DFT results

[PBEsol] Si: silicon with 2 C, 1 N and 1 H added, and 1 Si removed, structure 9d872d: ΔE vs. initial structure = -0.27 eV
[DFT-r2SCAN] Al2O3: α-Al2O3 with 3 H added, in charge state +1, structure 36ef7f: ΔE vs. initial structure = -1.16 eV
[PBEsol] WS2: monolayer WS2 with 3 W removed, structure 605451: ΔE vs. initial structure = -1.06 eV
[PBEsol] HfO2: monoclinic HfO2 with 1 O and 1 H added, in charge state +1, structure 46d064: ΔE vs. initial structure = 0.15 eV